## α-cristobalite SiO2(101) with 4.9 single silanols per nm², etch step (*O)2GeF2 + H2O(g) → (*O)GeF2(OH) + *OH (H2O breaking the Ge-O back bond; once the site has reacted with 1 HF; Ge in place of the reacting Si atom), 1.63 nm² cell
r2SCAN+rVV10 results
remark: charges from the smooth valence density
combined Bader charge at the saddle point of the atoms originally in the gas phase: 0.07 e
total Bader charge of the gas-derived atoms in the adsorbed product state: 0.11 e